Calculations on BaCaSe6 [Amm2] with HSE12s yield a hole conductivity effective mass (directional harmonic mean) of 0.497 m0.